Simulation summary

## Al2PAs (P-4m2, No. 115), (001) in-plane biaxial strain of +1.2%
GGA-PBE results
strain energy per atom: 2.255 meV/atom
mean biaxial stress (tension positive): 1.355 GPa

## bromellite (BeO), (0001) in-plane biaxial strain of +0.5%
GGA-PBE results
strain energy per atom: 1.168 meV/atom
mean biaxial stress (tension positive): 5.122 GPa

## HfZrO4 (P-4m2, No. 115), uniaxial strain ∥ [110]: +2%
GGA-PBEsol results
strain energy per atom: 5.772 meV/atom
applied uniaxial stress (σ > 0 for tension): 8.716 GPa

## Bi2SbSe3 (P3m1), +2% biaxial strain in the (0001) plane, other dimensions held
PBE+D3(BJ) results
strain energy per atom: 7.714 meV/atom
mean biaxial stress (tension positive): 2.102 GPa

## AgCu (P4/mmm, No. 123), uniaxial strain ∥ [001]: +3%
GGA-PBEsol results
remark: doubtful: the k-mesh, or the interpolation on it, may be too coarse
strain energy per atom: 2.090 meV/atom
applied uniaxial stress (σ > 0 for tension): 2.425 GPa

## PtCo7Ge7Si (Cm, No. 8), (010) in-plane biaxial strain of -3%
r²SCAN+rVV10 results
strain energy per atom: 14.96 meV/atom
mean biaxial stress (tension positive): -5.133 GPa

## WS2 (P63/mmc, No. 194), +3% axial strain along [11-20] at fixed cross-section
PBE+D3(BJ) results
strain energy per atom: 11.44 meV/atom
applied uniaxial stress (σ > 0 for tension): 6.737 GPa

## Cd7Si (P4/mmm, No. 123), +1% axial strain along [001] at fixed cross-section
PET-MAD-S 1.6 (machine-learned potential) results
strain energy per atom: 0.525 meV/atom
applied uniaxial stress (σ > 0 for tension): 0.793 GPa